Computed values

crystal, symmetry, system, functional, remark, result
monoclinic HfO2, P21/c, "nearest-neighbor Si_{Hf}–Si_{Hf} pair, total spin moment of 0 μB in the 0 charge state and 1 μB in the -1 charge state", DFT-r2SCAN, one charge is never the lowest (negative U); from an extrapolated curve; such values missed their lab check, "E_rel (q = -1, from the q = 0 geometry) 2.19 eV"
bare (111)-oriented gold surface, -, "Cl atom (in ClMoO2; bonded to Mo) of the adsorbed product of the step MoO2Cl2 → MoO2Cl* + Cl*, adsorbed at a surface density of 0.86 × 10¹⁴ per cm²", PBEsol ΔSCF on r2SCAN+rVV10 geometries, "its lab check passed, but had no case like this; the real surface's full reconstruction is left out; the product may have lower forms", Cl 2p3/2 core-level binding energy relative to E_F (calibrated against one experimental peak) 198.30 eV
amorphous In-Ga-Zn oxide (In:Ga:Zn = 2:1:1), -, "O atom (neighbours Ga at 1.92 Å (which has 3 O), In at 2.15 Å (5 O), In at 2.23 Å (6 O), In at 2.39 Å (6 O); 3.2 Å from the defect) at an O vacancy (charge 0; the missing O was bonded to 1 In, 1 Ga and 1 Zn; nearest metals Ga at 1.5 Å, In at 1.9 Å, Zn at 2.5 Å, Ga at 3.4 Å and Zn at 3.5 Å), 1 eV broadening, energy scale calibrated to ZnO's measured peak", r2SCAN with half a core hole, such values missed their lab check; a learned potential made the glass, "O K-edge XANES onset energy at σ = 0.25 Mb 531.23 eV; center of gravity of the O K-edge absorption from 528 to 548 eV 538.56 eV; E_peak (O K-edge XAS, peak 1 of 3) 533.7 eV; O K-edge XAS peak position (peak 2 of 3) 538.0 eV; hν at O K-edge XAS peak 3 of 3 545.4 eV"
amorphous Si3N4 bearing fluorine and NH in a rearranged geometry, -, "one impact of a neutral 25 eV H atom, perpendicular incidence, target point 0.1 Å from the highest Si, line 0.69 Å from F lying 0.6 Å above the top and 0.10 Å from Si lying 0.8 Å below the top, substrate at 0 K", r2SCAN molecular dynamics, "not checked against measurements; one trajectory, not a mean; a learned potential made the glass", "kinetic energy of the reflected hydrogen atom 21.46 eV; scattered H energy normalized to its incident energy 85.9 %; polar exit angle θ_f of scattered H, measured from the normal 43 degrees; change in flight direction of the H projectile on reflection 137 degrees"
reaction Rh(C2H4)2(Cp)* → Rh(C2H4)2* + (Cp)* on Rh(111) precovered with 10.2 O per nm², -, slab cell with a surface area of 1.57 nm², optB88-vdW//rev-vdW-DF2, "the same calculation in rev-vdW-DF2 missed its lab check on clean surfaces' barriers; the barrier may be too high, as the path starts above the reactants' lowest state; the clean surface's value is doubtful; DFT didn't follow the whole path; it binds differently on the clean surface", "TS energy shift, covered minus clean surface, gas-referenced 0.89 eV"
H-Ge(111) surface with each top Ge atom singly terminated, -, "etch step (*Ge)GeH3 → *GeH + GeH2(g) (GeH2 leaving; once the site has reacted with 2 H2), A_cell = 1.25 nm²", HSE06-D3(BJ)//r2SCAN+rVV10, r2SCAN+rVV10 missed its lab check on desorption; may include the relief of strain in an etched pit, ΔE_rxn (to separated products) 2.03 eV
monoclinic Ga2O3, -, "nearest-neighbor Be_{Ga}–Li_{Ga} pair, charge 0, spin 1/2, on the Ga site with 4 O at a mean 1.84 Å and the Ga site with 4 O at a mean 1.84 Å, about C1 symmetry, nucleus: Ga with 4 O at 1.82 to 1.87 Å, 1.87 Å from the atom with the most spin", DD-PBE0 on HSE06 geometries, the isotropic part lacks core polarization, ⁶⁹Ga isotropic hyperfine coupling -74.2 MHz; ⁶⁹Ga anisotropic hyperfine parameter b (A∥ = a + 2b) 1.20 MHz
dissociation of adsorbed N2H4 into adsorbed NH2NH and H on (CH3)3CN-precovered Mo(110) (2.9 (CH3)3CN per nm²), -, slab cell with a surface area of 1.75 nm², RPBE//rev-vdW-DF2, -, transition-state energy relative to the adsorbed reactant 0.58 eV; reverse activation energy relative to the separately adsorbed products 1.95 eV